Computed values

[Pt(OH)6]2− in water, singlet octahedral complex by B3LYP-D4/C-PCM with no outer waters => highest harmonic frequency 3770 cm-1
aqueous [Ti(H2O)6]³⁺, octahedral, doublet by B3LYP-D4/C-PCM with no outer waters => highest harmonic frequency 3806 cm-1
[Ga(HO2)2(H2O)4]+ (solvent: water), octahedral, singlet, ligand bound by 2 O, protonated at O ×2; ligand, in any protonation state: peroxide by B3LYP-D4/C-PCM with no outer waters => highest harmonic frequency 3804 cm-1
[Zn(C3H5NO2S)(H2O)2] in water, distorted trigonal bipyramidal, singlet, ligand bound by 1 amine N, 1 carboxyl O and 1 thiol S; ligand, in any protonation state: L-cysteinate by B3LYP-D4/C-PCM with no outer waters => highest harmonic frequency 3823 cm-1
aqueous [Co(NH2OH)2(H2O)4]²⁺ ion, octahedral, quartet, ligand bound by 1 O on N and 1 amine N, protonated at O on N and amine N; ligand, in any protonation state: hydroxylamine by B3LYP-D4/C-PCM with no outer waters => highest harmonic frequency 3829 cm-1
aqueous [Al(C3H6NO3)(H2O)4]²⁺ ion, octahedral, singlet, ligand bound by 1 amine N and 1 carboxyl O, protonated at alcohol O; ligand, in any protonation state: L-serinate by B3LYP-D4/C-PCM with no outer waters => highest harmonic frequency 3805 cm-1
aqueous [Ru(C2H3N3)(H2O)5]³⁺, octahedral, doublet, ligand bound by 1 ring N, protonated at ring N; ligand, in any protonation state: 1,2,4-triazole by B3LYP-D4/C-PCM with no outer waters => highest harmonic frequency 3786 cm-1
[TiO(C2H4NO2)(OH)2(H2O)]⁻(aq), distorted octahedral, singlet, ligand bound by 1 amine N and 1 carboxyl O; ligand, in any protonation state: glycinate by B3LYP-D4/C-PCM with no outer waters => highest harmonic frequency 3848 cm-1
[AsO2(HO2)2]⁻(aq), distorted tetrahedral, singlet, ligand bound by 2 O, protonated at O ×2; ligand, in any protonation state: peroxide by B3LYP-D4/C-PCM with no outer waters => highest harmonic frequency 3701 cm-1
[Ba(C2H3O2)(H2O)7]+ (solvent: water), distorted dodecahedral, singlet, ligand bound by 1 carboxyl O; ligand, in any protonation state: acetate by B3LYP-D4/C-PCM with no outer waters => highest harmonic frequency 3850 cm-1
[Ga(CH5N)(H2O)5]3+ (solvent: water), octahedral, singlet, ligand bound by 1 amine N; ligand, in any protonation state: methylamine by B3LYP-D4/C-PCM with no outer waters => highest harmonic frequency 3792 cm-1
aqueous [Ni(C2H7NO)2(H2O)2]²⁺ ion, octahedral, triplet, ligand bound by 2 alcohol OH and 2 amine N, protonated at coordinated alcohol O ×2; ligand, in any protonation state: ethanolamine by B3LYP-D4/C-PCM with no outer waters => highest harmonic frequency 3827 cm-1